DFT results

LiMnPO4 (Cmcm), 300 K
functional: r2SCAN+U
lattice thermal conductivity within one 100 nm grain (a): 5.0 W/(m K)
lattice thermal conductivity within one 100 nm grain (b): 3.8 W/(m K)
lattice thermal conductivity within one 100 nm grain (c): 4.9 W/(m K)

Y2MnO4(AsO4) (I-4m2)
functional: r2SCAN+U and HSE06
strongest infrared line: 771 cm-1
strongest infrared line's intensity: 3865 km/mol
total infrared intensity: 9700 km/mol
highest polar longitudinal frequency: 937 cm-1

BaCa2MgSi2O8 (P-3)
functional: r²SCAN
mean static permittivity: 12.4
mean polar phonon: 58 meV
mean phonon: 51 meV

BaSr2RhO5 (Immm)
functional: r²SCAN
rms displacement at 298 K (Rh, a): 0.053 Å
rms displacement at 298 K (Rh, b): 0.060 Å
rms displacement at 298 K (Rh, c): 0.055 Å
rms displacement at 298 K (O, a): 0.090 Å
rms displacement at 298 K (O, b): 0.103 Å
rms displacement at 298 K (O, c): 0.082 Å

Gd3AlO6 (Cmc21)
functional: r2SCAN and HSE06
remark: signs depend on the cell's orientation
piezoelectric strain coefficient (d15): 5.6 pC/N
piezoelectric strain coefficient (d24): 1.9 pC/N
piezoelectric strain coefficient (d31): -0.4 pC/N
piezoelectric strain coefficient (d32): -2.0 pC/N
piezoelectric strain coefficient (d33): 1.3 pC/N

Sr2Ag(BO3)2 (C2/m), 600 K
functional: r²SCAN
frequency below which heat is carried in 100 nm grains (50%): 71 cm-1
frequency below which heat is carried in 100 nm grains (90%): 325 cm-1

Na5Tb4Si4O16F (I-4)
functional: r²SCAN
static dielectric constant: 11.4

La2Ru3RhGe4 (P-4m2)
functional: r²SCAN
phonon-limited resistivity at 300 K: 25.0 μΩ cm